At the PBEsol with the coupling to phonons level, La2Cu15Al2 (R-3m) shows a Sommerfeld coefficient γ of 41.95 mJ/(mol K²). At the r2SCAN level, La5AuIn2 (Pbam) shows a density of 7.25 g/cm³, an energy above competing phases of 34 meV/atom, a cohesive energy of 4.05 eV/atom and a states at Fermi level of 1.09 per eV per atom. According to phonons at Γ and the response to a field (r2SCAN+rVV10), AlS (P63/mmc) has a static permittivity, as AMSET was given it of 7.2 and a polar phonon's effective energy of 55 meV. At the AMSET, without screening, in r2SCAN with spin-orbit coupling level, ZnAlSbTe (R3m) (temperature: 900, carriers: electrons, doping: 19) shows a Seebeck coefficient with 10¹⁹ electrons per cm³ at 900 K by AMSET of -346 μV/K.